Mg2BaSi2(100) (I4/mmm) (11.5-Å-thick slab) was studied in r2SCAN (remark: doubtful), where its electronic density of states near the Fermi level (within about 0.2 eV) equals 0.338 states/eV per atom.

Al2CoTi(11-20) (R-3m) (6.9-Å-thick slab) was studied in PBEsol, where its electronic density of states near the Fermi level (within about 0.2 eV) equals 1.105 states/eV per atom, its spin polarisation near the Fermi level equals -16.74 % and its maximum site-projected spin moment equals 1.181 μB.

BiCoZr3(010) (P21/m) (7.9-Å-thick slab) was studied in PBEsol, where its electronic density of states near the Fermi level (within about 0.2 eV) equals 1.091 states/eV per atom.

YZrBi (I4/mmm) was studied in HSE06, where its electronic density of states near the Fermi level (within about 0.2 eV) equals 0.812 states/eV per atom.

Within SG4, a thin film exposing the (10-10) face of AlZn2PdY4 (parent-cubic {211} orientation, thickness of about 7 Å, with replacement of the outermost aluminum by tin) is found to have an electronic density of states near the Fermi level (within about 0.2 eV) of 0.841 states/eV per atom.

Within PBEsol, a thin film exposing the (101) face of Co2GdB2 (thickness ≈ 10 Å) is found to have an electronic density of states near the Fermi level (within about 0.2 eV) of 0.520 states/eV per atom, a spin polarisation near the Fermi level of 6.86 % and a maximum site-projected spin moment of 6.992 μB.

Cu2NiLa(001) (P-1) (12.0-Å-thick slab) was studied in AM05, where its electronic density of states near the Fermi level (within about 0.2 eV) equals 0.634 states/eV per atom.

GaNi4Fe3(100) (I4/mmm) (3.5-Å-thick slab) was studied in PBEsol, where its electronic density of states near the Fermi level (within about 0.2 eV) equals 0.891 states/eV per atom, its spin polarisation near the Fermi level equals -53.24 % and its maximum site-projected spin moment equals 2.980 μB.

BiAs3 (R-3m) was studied in PBEsol, where its electronic density of states near the Fermi level (within about 0.2 eV) equals 0.157 states/eV per atom.

Within HSE06+D3(BJ), a 2D sheet of PdPtTe3Se (P3m1) (1L) (remark: doubtful) is found to have an electronic density of states near the Fermi level (within about 0.2 eV) of 0.478 states/eV per atom.

Within optB88-vdW, MoV2Nb(110) (P4/mmm) (6.5-Å-thick slab) is found to have an electronic density of states near the Fermi level (within about 0.2 eV) of 1.429 states/eV per atom.

Within PBEsol, the (0001) surface of eta-TiNi3 (P63/mmc) (18.5 Å film) is found to have an electronic density of states near the Fermi level (within about 0.2 eV) of 0.441 states/eV per atom.

Within r2SCAN, Hg2U(10-10) (P6/mmm) (8.8-Å-thick slab) is found to have an electronic density of states near the Fermi level (within about 0.2 eV) of 0.824 states/eV per atom, a spin polarisation near the Fermi level of 40.79 % and a maximum site-projected spin moment of 3.252 μB.

Within HSE12s, a thin film exposing the (110) face of Pd5Sc4Ca (roughly 9 angstroms thick, using the ordered phase's crystallographic axes, outermost calcium atoms replaced by lanthanum) is found to have an electronic density of states near the Fermi level (within about 0.2 eV) of 0.518 states/eV per atom.

The (100) surface of Ta5Au (Cmmm) (3.4 Å film) was studied in PBEsol (remark: doubtful), where its electronic density of states near the Fermi level (within about 0.2 eV) equals 1.285 states/eV per atom.

The (100) surface of CeRh2Ge2 (I4/mmm) (6.2 Å film) was studied in PBEsol, where its electronic density of states near the Fermi level (within about 0.2 eV) equals 2.178 states/eV per atom, its spin polarisation near the Fermi level equals 61.48 % and its maximum site-projected spin moment equals 0.916 μB.

Within MS-B86bl, the (111) surface of Fe3As (Pm-3m) (4.1 Å film) is found to have an electronic density of states near the Fermi level (within about 0.2 eV) of 0.846 states/eV per atom and a maximum site-projected spin moment of 2.479 μB.

Ag4Au(110) (I4/m) (4.5-Å-thick slab) was studied in WC, where its electronic density of states near the Fermi level (within about 0.2 eV) equals 0.244 states/eV per atom.

Ga2CuPd3(110) (P4/mmm) (4.4-Å-thick slab) was studied in PBEsol, where its electronic density of states near the Fermi level (within about 0.2 eV) equals 0.433 states/eV per atom.

A thin film exposing the (100) face of PdRhAs (roughly 8 angstroms thick, using the ordered phase's crystallographic axes, outermost rhodium atoms replaced by iridium) was studied in r2SCAN, where its electronic density of states near the Fermi level (within about 0.2 eV) equals 0.528 states/eV per atom.

Within r2SCAN, the (101) surface of MgSc2Ge2 (P4/mbm) (12.0 Å film) is found to have an electronic density of states near the Fermi level (within about 0.2 eV) of 0.420 states/eV per atom.

Within LDA, Rh3TiZr2(001) (Immm) (21.9-Å-thick slab) is found to have an electronic density of states near the Fermi level (within about 0.2 eV) of 0.568 states/eV per atom.

Within r2SCAN, Pd5PtGeSi2(010) (Amm2) (5.6-Å-thick slab) is found to have an electronic density of states near the Fermi level (within about 0.2 eV) of 0.248 states/eV per atom.

Within HSEsol, a thin film exposing the (110) face of MgCa2Ba (thickness t ≈ 12 Å (ordered-cell indices)) is found to have an electronic density of states near the Fermi level (within about 0.2 eV) of 1.032 states/eV per atom.